When BiRh<sub>2</sub>Te<sub>3</sub> [Pc, No. 7] is calculated with DFT (r2SCAN), the mass per unit volume is 9.49 g cm⁻³, the energy relative to the most stable decomposition products is 23 meV per atom, the cohesion energy is 3.75 eV atom⁻¹ and the DOS(E<sub>F</sub>) is 0.62 per eV per atom.
When AcGaO<sub>3</sub> [Pm-3m, No. 221] is calculated with DFT (r2SCAN), the mass per unit volume is 9.33 g cm⁻³, the energy relative to the most stable decomposition products is -43 meV per atom and the cohesion energy is 5.94 eV atom⁻¹.